DFT results

## silver astatide in F-43m
r²SCAN results
theoretical min. direct gap: 0.918 eV

## H6 Li1 Na2 Rh1 in P-3m1, +1.6% biaxial (0001) strain at constant perpendicular cell length
PBEsol results
theoretical min. direct gap: 3.021 eV

## magnesium metastannate in P2_1/m
HSE06+D3(BJ) results
theoretical min. direct gap: 3.466 eV

## F2 Pd1 S6 in C2/m
DD-r2SCANH+SOC results
theoretical min. direct gap: 2.971 eV

## Hg3 S1 Se2 in P3m1, uniaxial strain ε = -2.4% along [11-20]
PBE0 results
remark: doubtful: the k-mesh, or the interpolation on it, may be too coarse
theoretical min. direct gap: 0.501 eV

## zinc selenide in R3m
HSE06 results
theoretical min. direct gap: 2.363 eV
lab value: ZnSe (zincblende, F-43m): band gap = 2.7 eV (298 K)

## BaSrHf2O6 in Imm2
HISS results
theoretical min. direct gap: 6.393 eV

## GaSiCN in P3m1
LDA results
theoretical min. direct gap: 2.843 eV

## CsRbKP in F-43m
PBEsol results
theoretical min. direct gap: 1.207 eV

## Br2 F2 K1 Rb1 in Cmcm, (100)-plane biaxial strain: +3%
PBEsol results
theoretical min. direct gap: 2.053 eV

## Bi1 Cl6 In1 K2 in R3
HSE06 results
theoretical min. direct gap: 3.109 eV

## Mg1 Pb2 Se5 Sn2 in R3m
HISS results
theoretical min. direct gap: 0.504 eV

## Ga1 In2 P3 in I-4m2
HSE06 results
theoretical min. direct gap: 1.662 eV

## Zn4S3Se in Pmn21
HSE06 results
theoretical min. direct gap: 3.266 eV

## Sr4Al6O12Te sodalite
MGGAC results
theoretical min. direct gap: 3.893 eV

## Ba3 C8 Sr1 in C2, sheared by +5.4% between the [100] and [010] axes
r²SCAN results
theoretical min. direct gap: 2.644 eV